Calculated properties

Al2 Ga1 In3 Mn6 [Cm, monoclinic]
functional: DFT-r2SCAN
volume: 16 Å³/atom